{"compound": "Mg1 Mn1 Si1", "space_group": "#62", "method": "r2SCAN", "net magnetic moment [μB/atom]": 0.0}
{"compound": "Lu2 S5 Zr1", "space_group": "#12", "method": "r2SCAN+rVV10", "net magnetic moment [μB/atom]": 0.0}